Simulation summary

crystal & case & functional & remark & change in ionisation energy from the bare film (from the bulk band edge, mean of both faces) [eV] \\
\hline
unsupported (110) nanosheet comprising 6 cationic layers of t-HfO$_2$ (P42/nmc) & Miller indices referred to a 3.6 × 3.6 × 5.2 Å cell, 3 H$_2$O adsorbed per 26 Å² surface cell on each side & r2SCAN+rVV10 & not checked against measurements; some molecules are loosely bound and turn easily; the bare film was held to its symmetry; sensitive to the arrangement of H & -2.24 \\
a free-standing (101) film of 6 cation layers cut from rutile (P42/mnm) SnO2 & with 3 HF taken up on each face per 27 Å² cell & one-shot HSE06 on r2SCAN+rVV10 orbitals and geometries & not checked against measurements; some molecules are loosely bound and turn easily; sensitive to the arrangement of H & 1.06 \\
unsupported (110) nanosheet comprising 2 cationic layers of t-ZrO$_2$ (P42/nmc) & Miller indices referred to a 3.6 × 3.6 × 5.2 Å cell, 2 H$_2$O adsorbed per 26 Å² surface cell on each side & r2SCAN+rVV10 & not checked against measurements; the bare film was held to its symmetry; sensitive to the arrangement of H & -1.43 \\
unsupported (110) nanosheet comprising 6 cationic layers of t-Hf$_{0.5}$Zr$_{0.5}$O$_2$ (P42/nmc) & indices in the a, b, c = 3.6, 3.6, 5.2 Å setting, Hf/Zr alternating plane by plane, after adsorption of 1 HF per side per 26 Å² cell & one-shot HSE06 on r2SCAN+rVV10 orbitals and geometries & not checked against measurements; it may have no barrier to the lower form; sensitive to the arrangement of H; only metastable & -0.03 \\
isolated slab of 6 cation layers cleaved from bulk α-Al$_2$O$_3$ (corundum, R$\bar{3}$c) along the (11$\bar{2}$0) plane & Miller indices referred to a 4.8 × 4.8 × 13.0 Å cell, 5 H$_2$O adsorbed per 36 Å² surface cell on each side & one-shot HSE06 on r2SCAN+rVV10 orbitals and geometries & not checked against measurements; some molecules are loosely bound and turn easily; sensitive to the arrangement of H & -1.51 \\
(110)-cut slab of B1-MgO (Fm-3m) with 10 cationic layers and vacuum on both sides & (2×2) surface cell of 50 Å², 1 H$_2$O adsorbed per side & one-shot HSE06 on r2SCAN+rVV10 orbitals and geometries & not checked against measurements; sensitive to the arrangement of H & 0.02 \\
a free-standing (10-10) film of 6 cation layers cut from wurtzite (P63mc) GaN & 2×1 cell, with 3 H2O taken up on each face per 33 Å² cell & one-shot HSE06 on r2SCAN+rVV10 orbitals and geometries & not checked against measurements; some molecules are loosely bound and turn easily; sensitive to the arrangement of H & 0.28 \\
freestanding anatase (I41/amd) TiO$_2$ (001) slab with 6 cation layers & (2×2) surface cell of 57 Å², 6 H$_2$O adsorbed per side & one-shot HSE06 on r2SCAN+rVV10 orbitals and geometries & not checked against measurements; some molecules are loosely bound and turn easily; sensitive to the arrangement of H & -0.92 \\
freestanding ZnO thin film with (11$\bar{2}$0) orientation and 10 cation layers derived from the wurtzite structure (P63mc) & H$_2$O coverage of 4 per 29 Å² on each side & one-shot HSE06 on r2SCAN+rVV10 orbitals and geometries & not checked against measurements; some molecules are loosely bound and turn easily; sensitive to the arrangement of H & 0.14 \\
freestanding 6-cation-layer ($\bar{2}$01) slab cleaved from bulk C2/m β-Ga$_2$O$_3$ & Miller indices referred to a 12.2 × 3.0 × 5.8 Å cell, 2×1 surface cell, 6 H$_2$O adsorbed per 45 Å² cell on each surface & one-shot HSE06 on r2SCAN+rVV10 orbitals and geometries & not checked against measurements; some molecules are loosely bound and turn easily; sensitive to the arrangement of H & -1.27 \\